Computed values

LiSrCuO2 [P2/c] by HSE06 => calculated min. direct gap 3.74 eV, calculated E_g (with SOC) 3.44 eV